Simulation summary

Formula	Symmetry	Method	m_h* along a [mₑ]	m_h* at 14° from [01−1] [mₑ]
C20H36NiS8	P-1	r2SCAN+rVV10	2.3	44